Task: estimate the ωB97M-V with measured sublimation enthalpies result for MoF₆(g) + (3/2) Si₂H₆(g) = Mo(s) + 3 SiF₂(g) + (9/2) H₂(g) (remark: this method missed its lab check).
Answer: enthalpy of reaction at 298 K -4.49 eV

Task: estimate the ωB97M-V with measured sublimation enthalpies and rev-vdW-DF2's formation energy of the solid result for the reaction Co(acac)3(g) + 2 SiH3N(CH3)2(g) → CoSi2(s) + 9/5 CH2CCCCH2(g) + 2 CH3NCH2(g) + 6 CO(g) + 109/10 H2(g) (acac: acetylacetonate) (remark: this method missed its lab check).
Answer: enthalpy of reaction at 298 K 14.96 eV

Q: What does ωB97M(2) with measured sublimation enthalpies and rev-vdW-DF2's formation energy of the solid give for the reaction Cu(hfac)2(g) + 4 [AlH(CH3)2]2(g) → CuAl2(s) + 2 AlH2(hfac)(g) + 4 Al(CH3)3(g) + 4 CH4(g) (hfac: hexafluoroacetylacetonate) (remark: the same calculation in ωB97M-V missed its lab check)?
A: The enthalpy of reaction at 298 K is -3.32 eV.

Q: What does CCSD(T) with measured sublimation enthalpies give for the reaction Pt(MeCp)(CH3)3(g) + 9 NH3(g) → Pt(s) + 9 HCN(g) + 17 H2(g)?
A: The enthalpy of reaction at 298 K is 14.59 eV.